Calculated properties

NaO (P6<sub>3</sub>/mmc, hexagonal) was studied in r²SCAN, where its cell length a equals 3.680 Å and its c equals 8.325 Å.
Within r2SCAN+D3(BJ), Al substituting for Ga (site 3 of 5) in ordered In<sub>0.375</sub>Ga<sub>0.625</sub>Te<sub>0.125</sub>Se<sub>0.875</sub> (P3m1, trigonal) (1 of 15 replaced) is found to have a cell length a of 3.884 Å, a c of 33.18 Å, an avg. dopant–NN distance (4 neighbors) of 2.508 Å and a lattice volume change on a per-atom basis of 0.034 %.